Calculated properties

[transition-state theory on r²SCAN-D4//PBE0-D3(BJ)] gas-phase reaction Mo(iPr-amd)3 + NH3 → Mo(NH2)(iPr-amd)2 + HiPr-amd, iPr-amd: N,N'-diisopropylacetamidinato (remark: not checked against measurements; the saddle lies below the separated products; a ground state's spin is unsure; the barrier from the reactants' complex may be much higher): log10 of the rate per molecule in s⁻¹ under 100 Pa of the co-reactant (200 °C) = -1.1, log10 of the rate per molecule in s⁻¹ under 100 Pa of the co-reactant (300 °C) = 0.5, log10 of the rate per molecule in s⁻¹ under 100 Pa of the co-reactant (400 °C) = 0.7
[r²SCAN+rVV10] otherwise clean Si(001) 2×1 surface with one Sn atom in the nearest equivalent outermost-layer site not bonded to the site, reaction H* + H* → H2(g) (recombinative desorption) at neighbouring atoms of two dimers in one row (Si-H and Si-H), 2.36 nm² cell (remark: not checked against measurements; a bare dimer is flat rather than buckled in some state; includes a rearrangement after desorption): desorption energy of the gaseous product = -0.23 eV
[PBEsol (partly with r²SCAN force constants) + T-matrix and Boltzmann transport] zinc-blende boron phosphide, Mg_B, charge -1, no free-carrier scattering, 1e20 defects/cm³ (remark: the same calculation in r2SCAN missed its lab check on dopants that give free carriers): mean phonon-defect scattering rate from the mass change alone (1.5 THz) = 0.0073 ns⁻¹, mean phonon-defect scattering rate from the mass change alone (2 THz) = 0.024 ns⁻¹, mean phonon-defect scattering rate from the mass change alone (3 THz) = 0.14 ns⁻¹, mean phonon-defect scattering rate from the mass change alone (4 THz) = 0.53 ns⁻¹, mean phonon-defect scattering rate from the mass change alone (6 THz) = 6.2 ns⁻¹, mean phonon-defect scattering rate from the mass change alone (8 THz) = 16 ns⁻¹
[HSE06 on r²SCAN geometries] additional K atom in porous low-k organosilicate (SiCOH) containing two CH3 groups for every three Si, charge 0, mean over cells' lowest sites (remark: not checked against measurements; the glass is a bond-switching model; charge or spin leaves the guest in some cells): solution energy (against a free K atom) = -0.20 eV
[r2SCAN] hexagonal wurtzite Al₀.₇₅Sc₀.₂₅N with a cation-site Be fraction of 4.17% and an anion-site O fraction of 4.17%, stress-free, one quasi-random Al34Sc12Be2N46O2 cell: longitudinal sound speed along c at open circuit = 9.34 km/s
[a mean-field microkinetic model on optB88-vdW//rev-vdW-DF2 (worse than guessing on published processes)] Mo-on-Mo(110) thermal ALD (precursor: Mo(N(CH₃)₂)4, reactant: N₂H₄), doses: 10 Pa for 2 s then 100 Pa for 10 s, with 5 s purges (remark: this model missed its lab check; the model has no sink for the precursor's carbon, so any that stays limits growth; saturation is unsure, as dense layers rebuild the surface; no growth of Mo, with solid MoN favoured; that may be false, as this functional puts deposition too far uphill): net Mo growth per cycle (300 °C) = 0.00 atoms/nm²
[r²SCAN+rVV10] substrate-free ZrO₂ film 2 cation layers thick, cut parallel to the (110) plane of the tetragonal P42/nmc crystal, indexed on a 3.6 × 3.6 × 5.2 Å cell, with 2 × (O replaced by 2 F) on each face per 26 Å² cell (remark: not checked against measurements; the film left that phase as it relaxed, and what it became depends on the search): mean cation Bader charge in cation layer 1 (counted from the surface, mean of both faces) = 2.79 e
[RPBE + transition-state theory with r²SCAN vibrations] the Cu adatom on Al-terminated θ-CuAl2(110), top atoms shifted to the lowest form found in the cut's own cell (remark: the same calculation in r2SCAN missed its lab check on pure metals' adatoms): log10 of the defect's own diffusion coefficient in cm²/s at 300 °C (across [1-11]) = -7.6, log10 of the surface mass-transport diffusivity δD in cm³/s at 100 °C (across [1-11], stoichiometric crystal) = -22.5, log10 of the surface mass-transport diffusivity δD in cm³/s at 300 °C (across [1-11], stoichiometric crystal) = -18.3, log10 of the surface mass-transport diffusivity δD in cm³/s at 400 °C (across [1-11], stoichiometric crystal) = -17.2
[transition-state theory on r²SCAN+rVV10 (no better than guessing on published processes)] clean (111) surface of copper in comparison with amorphous HfO₂ bearing 6.7 OH per square nanometer, initial uptake of methoxo(methyl)bis(methylcyclopentadienyl)hafnium after the inhibitor (dimethylamino)trimethylsilane (100 Pa; a full layer wherever it stays), precursor at 10 Pa (remark: this method missed its lab check on sticking probabilities; first steps on ideal surfaces, not a film's selectivity; one patch of a glass that a learned potential made; the limits are for a further step that takes 1 s or no time; this approach missed its lab check on selectivity; uptake on Cu(111) may be too high; uptake on HfO2 is rough): lower limit of log10 of the uptake rate on Cu(111) over that on HfO2 (150 °C) = 21.9, lower limit of log10 of the uptake rate on Cu(111) over that on HfO2 (250 °C) = 17.6, upper limit of log10 of the uptake rate on Cu(111) over that on HfO2 (150 °C) = 27.1, upper limit of log10 of the uptake rate on Cu(111) over that on HfO2 (250 °C) = 22.6
[scalar-relativistic MP2] an isolated pair of neutral Sr and W atoms, lowest electronic state found, relative to the separate atoms (remark: not checked against measurements): interaction energy (0.6 Å apart) = 1714.0 eV, interaction energy (0.7 Å apart) = 972.7 eV, interaction energy (0.8 Å apart) = 584.3 eV, interaction energy (0.9 Å apart) = 360.7 eV, interaction energy (1 Å apart) = 225.5 eV
[ωB97X-D3(BJ)] gaseous SbCl2(NMe2)⁻, doublet, anion of: dichloro(dimethylamido)antimony: shortest Sb-Cl distance (center to ligand) = 2.609 Å, longest Sb-Cl distance (center to ligand) = 2.631 Å, Sb-N distance = 2.023 Å, Cl-Sb-Cl angle = 171 degrees, smallest Cl-Sb-N angle = 88 degrees, largest Cl-Sb-N angle = 91 degrees
[PBE0-D3(BJ)] gas-phase reaction Rh(acac)3 → Rh(acac)2 + acac, acac: acetylacetonato: Rh-O distance to the leaving ligand in the reactant = 1.991 Å, total Wiberg-Mayer bond order to the leaving ligand = 0.84, Bader charge on the leaving ligand in the reactant = -0.51 e, electronic dissociation energy to unrelaxed fragments = 447 kJ/mol